Calculated properties

Formula; Space group; Case; Theory; Remark; Result
BaSrRhGe; R3m; (0001) in-plane biaxial strain of -2%; SG4; doubtful; Fermi velocity averaged over the Fermi surface 2.169 10⁵ m/s
TiMoRu2; P4/mmm; (100) in-plane biaxial strain of +1.6%; DFT (r2SCAN); -; "Fermi velocity averaged over the Fermi surface 4.484 10⁵ m/s; strain energy per atom 10.21 meV/atom; average in-plane stress (σ_xx + σ_yy)/2 (tensile > 0) 7.282 GPa"
W2RuPt; P4/mmm; -; DFT (r2SCAN); -; "Fermi velocity averaged over the Fermi surface 6.602 10⁵ m/s; polycrystalline shear modulus in the Voigt-Reuss-Hill approximation 177.4 GPa; E_Hill 451.1 GPa; elastic constant C11 466.8 GPa; elastic constant C12 299.3 GPa; elastic constant C13 220.3 GPa"
Pd3Al; Cmmm; -; DFT (r2SCAN); doubtful; Fermi velocity averaged over the Fermi surface 4.232 10⁵ m/s
V2AuAl; I4/mmm; -; rSCAN; doubtful; Fermi velocity averaged over the Fermi surface 3.597 10⁵ m/s
ordered Mg0.5Zn0.5Ag; P4/mmm; -; rMGGAC; doubtful; Fermi velocity averaged over the Fermi surface 12.58 10⁵ m/s
Ba2RhAu; R3m; -; DFT (r2SCAN); doubtful; Fermi velocity averaged over the Fermi surface 1.879 10⁵ m/s
AuSnSb; F-43m; -; DFT (r2SCAN); -; Fermi velocity averaged over the Fermi surface 6.594 10⁵ m/s
MnPtPd2; P4/mmm; -; DFT-PBEsol; doubtful; Fermi velocity averaged over the Fermi surface 3.034 10⁵ m/s
TiMo; Fd-3m; -; PBEsol+SOC; doubtful; Fermi velocity averaged over the Fermi surface 3.771 10⁵ m/s
LaYAl2; Fm-3m; -; DFT (r2SCAN); doubtful; Fermi velocity averaged over the Fermi surface 5.761 10⁵ m/s
NbZrInAl; P4mm; -; hybrid DFT (HSE06); doubtful; Fermi velocity averaged over the Fermi surface 5.199 10⁵ m/s
3R-NbS2; R3m; +1% uniaxial strain along [11-20]; rev-vdW-DF2; -; "Fermi velocity averaged over the Fermi surface 2.247 10⁵ m/s; strain energy per atom 0.812 meV/atom; σ (uniaxial, tension positive) 1.485 GPa"
AgAu2Sb; Pmmm; -; r2SCAN-L; doubtful; Fermi velocity averaged over the Fermi surface 10.61 10⁵ m/s
Ni2CuGa; P4/mmm; -; DFT (LDA); doubtful; Fermi velocity averaged over the Fermi surface 4.119 10⁵ m/s
Ti3Sn; Pm-3m; +1.12% shear deformation between [110] and [001]; HISS; doubtful; Fermi velocity averaged over the Fermi surface 2.820 10⁵ m/s